Computed values

Compound, System, Theory, Remark, "Solute segregation energy, referenced to a substitutional site in bulk Mo (negative values favour segregation) [eV]"
S at the Σ13 (431)[-111] STGB in bcc Mo, "solute replacing Mo at 1.7 Å from the GB plane, coverage of 1 atom per 1.01 nm²", r²SCAN, this method missed its lab check, -1.67